Simulation summary

| Compound | Symmetry | System | Method | Result | experiment |
|---|---|---|---|---|---|
| Hf8C5 | R-3m | +2% biaxial strain in the (0001) plane | revTPSS | density of states within about 0.4 eV of the Fermi level 0.399 states/eV per atom | - |
| MnSe | R-3m | +1% biaxial strain in the (11-20) plane | PBEsol | theoretical band gap 0.28 eV | unstrained MnSe (NaCl type, Fm-3m): band gap = 2.5 eV |
| In₂GaAlS₆ | #187 | at 2 GPa | PBEsol | lattice constant a 3.917 Å; lattice constant c 15.19 Å; density 4.268 g/cm³; mean distance to the nearest neighbour 2.410 Å; shortest distance from S to its first shell of neighbours 2.262 Å; longest distance from S to its first shell of neighbours 2.637 Å | - |
| Hf3ZrN2 | Immm | - | SevenNet-l3i5 (machine-learned potential) | formation energy -1.27 eV per atom | - |
| MoAsF | #160 | +0.75% uniaxial strain along [1-100] | PBE+D3(BJ) | theoretical band gap 1.04 eV | - |
| YNbCoAu | #38 | +1.5% uniaxial strain along [001], other dimensions held | SevenNet-l3i5 (machine-learned potential) | energy relative to the unstrained cell 1.592 meV/atom; uniaxial stress, positive in tension 1.766 GPa | - |
| ScAlO₃ | #221 | - | PBEsol | hole mass (harmonic mean over directions) 0.632 m_e; energy relative to the I4/mcm structure 234.0 meV/atom | - |
| NbFeP | #216 | - | PBEsol | bulk modulus 230 GPa | - |